Simulation summary

LAK on r2SCAN geometries predicts that a Ga atom (bonded to 4 O; 2.41 Å from the defect) at interstitial H (charge -1; as a hydroxyl; nearest metals Ga at 2.4 Å, In at 2.6 Å, In at 2.7 Å, In at 2.7 Å and In at 3.2 Å) in a-In–Ga–Zn–O with cation ratio In:Ga:Zn = 10:1:1 (remark: such values missed their lab check; a learned potential made the glass; metals trap two of the electrons, and in HSE06 such forms are almost never as stable as charge +1; includes a lasting rearrangement of the glass) has a ⁷¹Ga quadrupolar coupling constant C_Q of -20.5 MHz.
HSE06 on r2SCAN geometries predicts that a Ga atom (bonded to 4 O; 2.43 Å from the defect) at an O vacancy with one H 3.8 Å away (charge -1; as H on metal; the missing O was bonded to 3 Ga; the metals nearest to the vacant site are Ga at 1.4 Å, In at 2.1 Å, Zn at 2.4 Å, Ga at 3.3 Å and Ga at 3.4 Å) in a-In–Ga–Zn–O with cation ratio In:Ga:Zn = 1:3:2 (remark: such values missed their lab check; a learned potential made the glass; metals trap two of the electrons, and in HSE06 such forms are almost never as stable as charge +1; the sign means little, as η is near 1) has a ⁷¹Ga quadrupolar coupling constant C_Q of 21.5 MHz.
LAK on r2SCAN geometries gives a Ga atom (bonded to 4 O; 2.81 Å from the defect) at an O vacancy (charge +2; the missing O was bonded to 3 In; nearest metals In at 2.7 Å, In at 2.7 Å, Ga at 2.8 Å, In at 2.9 Å and In at 3.2 Å) in amorphous ternary oxide containing indium and gallium in a mole ratio of 1 to 1 (remark: such values missed their lab check; a learned potential made the glass) a ⁷¹Ga quadrupolar coupling constant C_Q of -16.7 MHz.
r2SCAN predicts that a Ga atom (bonded to 4 O; 3.95 Å from the defect) at an O vacancy with two H 3.6 and 3.9 Å away (charge +2; as one H on metal and a hydroxyl; the missing O was bonded to 1 In and 3 Zn; the metals nearest to the vacant site are Zn at 1.7 Å, Zn at 2.2 Å, Zn at 2.2 Å, In at 2.5 Å and Zn at 3.0 Å) in a-In–Ga–Zn–O with cation ratio In:Ga:Zn = 2:1:3 (remark: such values missed their lab check; a learned potential made the glass) has a ⁷¹Ga quadrupolar coupling constant C_Q of 20.0 MHz and an asymmetry parameter of the nuclear quadrupole interaction of 0.47.
LAK on r2SCAN geometries gives a Ga atom (bonded to 4 O at 1.82 to 1.88 Å) (the lower in coupling of 2 such) in a-In–Ga–Zn–O with cation ratio In:Ga:Zn = 1:4:1 (defect-free, quenched sample 7) (remark: such values missed their lab check; a learned potential made the glass; the sign means little, as η is near 1) a ⁷¹Ga quadrupolar coupling constant C_Q of 14.5 MHz.
HSE06 on r2SCAN geometries gives a Ga atom (bonded to 4 O; 2.60 Å from the defect) at interstitial H (charge -1; as a hydroxyl; nearest metals Ga at 2.6 Å, Ga at 2.6 Å, In at 2.6 Å, Ga at 2.6 Å and In at 2.7 Å) in amorphous In-Ga-Zn oxide (In:Ga:Zn = 3:2:1) (remark: such values missed their lab check; a learned potential made the glass; it may ionize in a larger cell; metals trap two of the electrons, and in HSE06 such forms are almost never as stable as charge +1) a ⁷¹Ga quadrupolar coupling constant C_Q of 17.1 MHz.
LAK on r2SCAN geometries predicts that a Ga atom (bonded to 6 O; to 5 O without the defect; 2.40 Å from the defect) at interstitial H (charge +1; as a hydroxyl; nearest metals Ga at 2.4 Å, Zn at 2.4 Å, Zn at 2.7 Å, In at 3.0 Å and In at 3.2 Å) in a-In–Ga–Zn–O with cation ratio In:Ga:Zn = 3:1:1 (remark: such values missed their lab check; a learned potential made the glass) has a ⁷¹Ga quadrupolar coupling constant C_Q of -7.5 MHz.
LAK on r2SCAN geometries gives a Ga atom (bonded to 5 O at 1.85 to 2.29 Å) in a-In–Ga–Zn–O with cation ratio In:Ga:Zn = 2:3:1 (defect-free, quenched sample 8) (remark: such values missed their lab check; a learned potential made the glass) a ⁷¹Ga quadrupolar coupling constant C_Q of 26.1 MHz.
r2SCAN gives a Ga atom (bonded to 5 O; 3.96 Å from the defect) at interstitial H (charge +1; as a hydroxyl; nearest metals Zn at 2.3 Å, Ga at 2.4 Å, Zn at 2.5 Å, Ga at 2.7 Å and Ga at 3.2 Å) in amorphous ternary oxide containing gallium and zinc in a mole ratio of 2 to 1 (remark: such values missed their lab check; a learned potential made the glass; includes a lasting rearrangement of the glass) a ⁷¹Ga quadrupolar coupling constant C_Q of 10.8 MHz and an asymmetry parameter of the nuclear quadrupole interaction of 0.49.
r2SCAN with semicore states gives a Ga atom (bonded to 5 O at 1.89 to 2.01 Å) in amorphous ternary oxide containing indium and gallium in a mole ratio of 1 to 5 (defect-free, quenched sample 3) (remark: such values missed their lab check; a learned potential made the glass) a ⁷¹Ga quadrupolar coupling constant C_Q of 19.5 MHz.
LAK on r2SCAN geometries gives a Ga atom (bonded to 4 O; 3.79 Å from the defect) at interstitial H (charge -1; as H on metal; nearest metals Ga at 1.5 Å, Ga at 2.6 Å, Zn at 2.9 Å, Zn at 3.0 Å and Ga at 3.1 Å) in amorphous ternary oxide containing gallium and zinc in a mole ratio of 1 to 2 (remark: such values missed their lab check; a learned potential made the glass; usually not the lowest form at this charge; includes a lasting rearrangement of the glass) a ⁷¹Ga quadrupolar coupling constant C_Q of 12.0 MHz.
LAK on r2SCAN geometries gives a Ga atom (bonded to 4 O at 1.80 to 1.88 Å) in a-In–Ga–Zn–O with cation ratio In:Ga:Zn = 2:1:2 (defect-free, quenched sample 7) (remark: such values missed their lab check; a learned potential made the glass) a ⁷¹Ga quadrupolar coupling constant C_Q of -15.6 MHz.
LAK on r2SCAN geometries gives a Ga atom (bonded to 4 O; 3.47 Å from the defect) at interstitial H (charge +1; as a hydroxyl; nearest metals In at 2.5 Å, In at 2.6 Å, Ga at 2.6 Å, In at 3.0 Å and In at 3.3 Å) in amorphous ternary oxide containing indium and gallium in a mole ratio of 2 to 1 (remark: such values missed their lab check; a learned potential made the glass) a ⁷¹Ga quadrupolar coupling constant C_Q of 29.3 MHz.
LAK on r2SCAN geometries gives a Ga atom (bonded to 4 O; 2.87 Å from the defect) at an O vacancy holding two H (charge 0; as two H on metals; the missing O was bonded to 3 Ga; nearest metals Ga at 1.8 Å, Ga at 1.9 Å, Ga at 2.0 Å, Ga at 2.8 Å and Ga at 3.2 Å) in amorphous Ga2O3 (remark: such values missed their lab check; a learned potential made the glass) a ⁷¹Ga quadrupolar coupling constant C_Q of 13.4 MHz.
HSE06 on r2SCAN geometries predicts that a Ga atom (bonded to 4 O; 3.94 Å from the defect) at an O vacancy holding one H (charge +1; as H on metal; the missing O was bonded to 1 Ga and 3 Zn; nearest metals Zn at 1.9 Å, Zn at 1.9 Å, Ga at 2.0 Å, Zn at 2.4 Å and Zn at 3.7 Å) in amorphous Ga-Zn oxide (Ga:Zn = 1:1) (remark: such values missed their lab check; a learned potential made the glass) has a ⁷¹Ga quadrupolar coupling constant C_Q of -18.0 MHz.
r2SCAN with semicore states predicts that a Ga atom (bonded to 4 O at 1.77 to 1.88 Å) in amorphous ternary oxide containing gallium and zinc in a mole ratio of 5 to 1 (defect-free, quenched sample 7) (remark: such values missed their lab check; a learned potential made the glass) has a ⁷¹Ga quadrupolar coupling constant C_Q of -23.0 MHz.
HSE06 on r2SCAN geometries predicts that a Ga atom (with a share of the trapped electrons; neighbours O at 1.85, 1.87 and 1.87 Å; nearest metal Zn at 2.48 Å; 1.28 Å from the defect) at an O vacancy (charge 0; the missing O was bonded to 2 Ga and 2 Zn; nearest metals Ga at 1.3 Å, Zn at 1.8 Å, Zn at 2.0 Å, Ga at 2.4 Å and Ga at 3.2 Å) in a-In–Ga–Zn–O with cation ratio In:Ga:Zn = 1:2:1 (remark: such values missed their lab check; a learned potential made the glass; includes a lasting rearrangement of the glass) has a ⁷¹Ga quadrupolar coupling constant C_Q of 14.4 MHz and an asymmetry parameter of the nuclear quadrupole interaction of 0.37.
HSE06 on r2SCAN geometries predicts that a Ga atom (bonded to 4 O and 1 H; to 6 O without the defect; 1.74 Å from the defect) at an O vacancy with one H 3.6 Å away (charge -1; as H on metal; the missing O was bonded to 2 In, 1 Ga and 1 Zn; the metals nearest to the vacant site are Zn at 1.8 Å, In at 1.8 Å, Zn at 2.5 Å, In at 2.7 Å and In at 3.5 Å) in amorphous In-Ga-Zn oxide (In:Ga:Zn = 4:1:1) (remark: such values missed their lab check; a learned potential made the glass; it may ionize in a larger cell; metals trap two of the electrons, and in HSE06 such forms are almost never as stable as charge +1) has a ⁷¹Ga quadrupolar coupling constant C_Q of -19.1 MHz.
HSE06 on r2SCAN geometries predicts that a Ga atom (bonded to 4 O; 3.91 Å from the defect) at interstitial H (charge +1; as a hydroxyl; nearest metals Ga at 2.4 Å, Zn at 2.6 Å, Zn at 2.6 Å, Ga at 2.8 Å and Zn at 3.1 Å) in a-In–Ga–Zn–O with cation ratio In:Ga:Zn = 1:3:6 (remark: such values missed their lab check; a learned potential made the glass) has a ⁷¹Ga quadrupolar coupling constant C_Q of -13.8 MHz.
HSE06 on r2SCAN geometries gives a Ga atom (bonded to 4 O; 2.37 Å from the defect) at an O vacancy (charge +2; the missing O was bonded to 3 Ga; nearest metals Ga at 1.9 Å, Ga at 2.1 Å, Ga at 2.4 Å, Ga at 3.1 Å and In at 3.3 Å) in amorphous ternary oxide containing indium and gallium in a mole ratio of 1 to 2 (remark: such values missed their lab check; a learned potential made the glass) a ⁷¹Ga quadrupolar coupling constant C_Q of 28.5 MHz.
r2SCAN with semicore states predicts that a Ga atom (bonded to 4 O at 1.81 to 1.87 Å) (the 3rd highest in coupling of 3 such) in amorphous ternary oxide containing gallium and zinc in a mole ratio of 1 to 5 (defect-free, quenched sample 6) (remark: such values missed their lab check; a learned potential made the glass) has a ⁷¹Ga quadrupolar coupling constant C_Q of -16.6 MHz.